With PET-OMat-S (machine-learned potential), we obtain for PdAuIn$_{4}$ [No. 123] a mean atomic volume of 23.6 A^3/atom.
Calculations on PbGeSnSSe2 [Amm2] with DFT-HSE06 yield a theoretical electronic band gap of 0.31 eV.